When HfI4 adsorbed on amorphous SiO2 with 4.1 Si-CH3 per nm² (coverage 0.69 per nm², reacted: split into HfI3 (on O) and I (on Si), 1 Hf-I bond opened) is calculated with HSE06-D3//r2SCAN+rVV10 (remark: not checked against measurements; one small patch, and a learned potential made the glass; other products may be lower), the reactive adsorption energy from the gas (negative if exothermic) is -1.55 eV.

When a free-standing (-111) film of 2 cation layers cut from monoclinic (P21/c) HfO2 (in-plane lattice relaxed, with areas as cut, bare) is calculated with one-shot HSE06 on r2SCAN+rVV10 orbitals and geometries (remark: not checked against measurements; the k-mesh can miss a band edge), the ionization energy averaged over both surfaces is 7.97 eV, the electron affinity E_vac − E_C (avg. of both sides) is 1.98 eV and the calculated energy band gap (counting any surface states) is 5.99 eV.

When substitutional Ga on the Si site in silicon carbodiimide nitride (Aea2) is calculated with DD-RSH-CAM (remark: this charge state isn't settled), the d_min(Ga–N), q = 0 is 1.85 Å, the Ga dopant offset from the lattice site at q = 0 is 0.07 Å, the d_min(Ga–N), q = -1 is 1.86 Å, the Ga dopant offset from the lattice site at q = -1 is 0.08 Å, the d_min(Ga–N), q = -3 is 1.85 Å and the Ga dopant offset from the lattice site at q = -3 is 0.10 Å.

We ran binary-encounter-Bethe (BEB) theory on Hartree-Fock orbitals with an ωB97M-V threshold on gaseous TiMe (name: methyltitanium) (remark: not checked against measurements; Hartree-Fock's electronic state may differ from DFT's) and found that its total cross section for ionization by electron impact at 50 eV is 8.03 Å², its total cross section for ionization by electron impact at 70 eV is 8.03 Å², its total cross section for ionization by electron impact at 100 eV is 7.55 Å², its total cross section for ionization by electron impact at 200 eV is 5.81 Å², its total cross section for ionization by electron impact at 500 eV is 3.38 Å² and its total cross section for ionization by electron impact at 1000 eV is 2.05 Å².

We ran HSE06 on r2SCAN geometries on a Ga atom (bonded to 4 O; 2.98 Å from the defect) at an O vacancy (charge +2; the missing O was bonded to 3 In and 1 Zn; nearest metals In at 2.1 Å, Zn at 2.2 Å, In at 2.4 Å, In at 2.9 Å and Ga at 3.0 Å) in amorphous InGaZnO4 (remark: such values missed their lab check; a learned potential made the glass) and found that its ⁷¹Ga quadrupolar coupling constant C_Q is -15.1 MHz.

When a Si atom (in CH3Cl2Si; bonded to C and 2 Cl, and to Ru of the surface) of reacted SiMeCl3 (split into CH3Cl2Si (on Ru) and Cl (on Ru)) on clean (0001) surface of ruthenium (coverage 0.99 per nm²) is calculated with r2SCAN on r2SCAN+rVV10 geometries (remark: other products may be lower), the Bader charge on Si in the ground state is 1.97 e, the Bader atomic charge q(Si) in the core-hole final state, hole charge counted is 1.11 e and the adsorbate Bader electron gain in the core-hole state (overstates charge transfer) is 1.13.

We ran ωB97M-V//ωB97X-D3(BJ) on the dipolar dissociation (DD) channel e⁻ + MoO2Br2 → O⁻ + [MoOBr2]⁺ + e⁻ (gas phase) (remark: not checked against measurements) and found that its thermodynamic threshold energy at 0 K is 13.38 eV.

When the reaction of HF2⁻ with Ge(OSiH3)3-SiH3 in water, breaking the Ge–Si bond (cluster model of native-oxide-covered SiGe) (3 further explicit waters, etchant at 1 mol/L, associative path) is calculated with ωB97M-V/C-PCM//B3LYP-D4 (remark: this method missed its lab check), the relative Gibbs energy of the pre-reactive complex (25 °C, separated reactants as zero) is 37.5 kJ/mol, the relative Gibbs free energy of TS1 (Ge-F bond forming and 2 H transfers, 25 °C, separated reactants set to zero) is 42.8 kJ/mol, the ΔG for forming the first intermediate, an adduct, from the separate reactants at 25 °C is 24.6 kJ/mol, the Gibbs free energy of TS2 (Ge–F bond formation with H transfer) relative to the separated reactants at 25 °C is 70.9 kJ/mol, the relative Gibbs energy of the adduct INT2 (25 °C, separated reactants as zero) is 63.7 kJ/mol and the free energy of the third transition state (Ge-Si bond breaking with hydrogen transfer) with respect to the isolated reactants at 25 °C is 171.2 kJ/mol.